First-principles data

Formula; System; Theory; Remark; Result
Zr segregated on the Ti site at the C49-TiSi2(010)/Si(001) contact interface; 1.69 x 10^14 cm^-2; DFT-HSE06; "the contact is strongly strained; an idealized interface; the same calculation in r2SCAN failed its lab check"; impurity segregation energy at the interface with respect to the C49-TiSi2 bulk -0.42 eV
substitutional N on the Si site at the Ti5Si3(0001)/Si(111) interface; 0.49 x 10^14 cm^-2; DFT-r2SCAN; "another sort of site lies lower; the contact is strongly strained; the reference site may not be converged; an idealized interface; this method failed its lab check"; "energy change on moving the impurity from bulk silicon to the interface -4.35 eV; energy to transfer the dopant from the Ti5Si3 interior to the interface -3.90 eV"
substitutional In at the SiO2/Si(001) interface, Si site, abrupt interface model; 1.69 x 10^14 cm^-2; DFT-HSE06; "an idealized interface; this method failed its lab check"; energy change on moving the impurity from bulk silicon to the interface -0.11 eV
Y in place of Ti at the interface of C54-TiSi2(010) on Si(001); 1.35×10¹⁴ per cm²; DFT-r2SCAN; "the contact is strongly strained; an idealized interface; this method failed its lab check"; ΔE_seg from C54-TiSi2 -1.79 eV
In0.5Al0.5P/In0.5Ga0.5P(001) heterostructure with an interfacial P atom replaced by O; 1.55 x 10^14 cm^-2; DFT-r2SCAN; -; "energy to transfer the dopant from the In0.5Ga0.5P interior to the interface -0.89 eV; energy to transfer the dopant from the In0.5Al0.5P interior to the interface -0.01 eV; impurity energy difference (In0.5Al0.5P bulk minus In0.5Ga0.5P bulk) -0.88 eV; band offset shift (In0.5Al0.5P − In0.5Ga0.5P) 0.01 eV"
oxygen interstitial at the interface between CoSi2(001) and Si(001), sevenfold structure; 1.69 x 10^14 cm^-2; DFT-HSE06; "another sort of site lies lower; the contact is strongly strained; a lone dopant may differ; an idealized interface; the same calculation in r2SCAN failed its lab check"; "energy change on moving the impurity from bulk silicon to the interface -0.36 eV; energy to transfer the dopant from the CoSi2 interior to the interface -1.51 eV; site energy inside CoSi2 with respect to that inside Si 1.15 eV"
Co in place of Ni at the interface of NiSi(101) on Si(111); 1.95×10¹⁴ per cm²; DFT-r2SCAN; "an idealized interface; this method failed its lab check"; "energy to transfer the dopant from the NiSi interior to the interface -0.15 eV; electron barrier change due to interface doping, Φ_Bn(doped) − Φ_Bn(clean) 0.03 eV"
H_i at the TiSi(010)/Si(110) interface; 1.59 x 10^14 cm^-2; DFT-r2SCAN; "the contact is strongly strained; an idealized interface; this method failed its lab check"; "energy change on moving the impurity from bulk silicon to the interface -1.77 eV; energy to transfer the dopant from the TiSi interior to the interface -0.42 eV; site energy inside TiSi with respect to that inside Si -1.35 eV"